Computed values

Task: estimate the HSE06 result for Sn<sub>2</sub>Be<sub>2</sub>As<sub>3</sub>P (001) (space group C2, No. 5) (top layer half a layer of P, then Be, from the bulk band edges).
Answer: ionization potential 5.1 eV

Q: What does HSE06 give for Cr<sub>2</sub>Ba<sub>3</sub>S<sub>6</sub> (11-20) (space group R-3c, No. 167) (top layer 2 Ba, then 2 S, from the bulk band edges)?
A: The ionization potential is 3.9 eV.

Q: What does HSE06 give for Ba<sub>3</sub>ScCO<sub>3</sub>F<sub>7</sub> (010) (space group Cmcm, No. 63) (top layer half a layer of F, then C, from the bulk band edges)?
A: The ionization potential is 8.9 eV.

Task: estimate the r2SCAN result for IrSb<sub>2</sub> (100) (space group P2<sub>1</sub>/c, No. 14) (top layer Sb, then Ir, from the bulk band edges).
Answer: ionization potential 4.8 eV

Q: What does HSE06 give for FeInB<sub>2</sub>O<sub>6</sub> (01-12) (space group R-3, No. 148) (top layer half a layer of B<sub>2</sub>O<sub>2</sub>, then 2 O, from the bulk band edges)?
A: The ionization potential is 8.7 eV.

Q: What does HSE06 give for AlCdSbS (11-20) (space group R3m, No. 160) (top layer AlCdSbS, then AlCdSbS, from the bulk band edges)?
A: The ionization potential is 5.3 eV.

Task: estimate the r2SCAN result for the (21-1) surface of GdY15O24 (space group C2) (ending in 3 O over 3 O, 3 O, 3 O and GdY5, from the bulk band edges).
Answer: ionization potential 6.1 eV

Task: estimate the r2SCAN result for Ag<sub>2</sub>CuN<sub>4</sub>O<sub>12</sub> (011) (space group P-1, No. 2) (top layer 2 O, then O, from the bulk band edges).
Answer: ionization potential 6.6 eV

Task: estimate the r²SCAN+U result for the (01-1) surface of SrNi2(PO4)2 (space group P-1) (ending in O over O and O, from the bulk band edges).
Answer: ionization potential 7.0 eV

Task: estimate the r²SCAN+rVV10 result for ordered Mg<sub>0.75</sub>Cd<sub>0.25</sub>Se (210) (space group P-43m, No. 215) (top layer half a layer of MgCd, then 2 Se, from the bulk band edges).
Answer: ionization potential 6.5 eV

Q: What does r2SCAN give for orthorhombic ScLaO<sub>3</sub> (001) (top layer 2 O, then O, from the bulk band edges)?
A: The ionization potential is 5.9 eV.

Task: estimate the r2SCAN result for BaSbO<sub>2</sub>Cl (130) (space group Cmcm, No. 63) (top layer Cl, then SbO<sub>2</sub>, from the bulk band edges).
Answer: ionization potential 5.1 eV